When K2H2FeOF5 in C2/c is calculated with r²SCAN, the largest spin moment on one atom is 4.148 μB.
We ran BEEF-vdW on Au12CuIn3 in P4/mmm and found that its density of states within about 0.4 eV of the Fermi level is 0.324 states/eV per atom.